{"formula": "α-cristobalite SiO2(101) surface with 4.9 single silanol groups per nm²", "case": "band of the symmetric Si-C stretch of CH3 bonded to Si (mixed with the symmetric Si-O stretch of O bonded to two Si; one mode per cell) at the reacting site before the step O-SiMe3* + SiH2Cl2 → O-SiH2Cl* + SiMe3Cl (earlier: SiMe3(NMe2) binds at O-H and loses NMe2 as HNMe2), 1.6 nm² supercell", "xc": "rev-vdW-DF2", "remark": "such values missed their lab check in r2SCAN+rVV10; less sure, as it couples to atoms that were held", "harmonic frequency [cm⁻¹]": 579}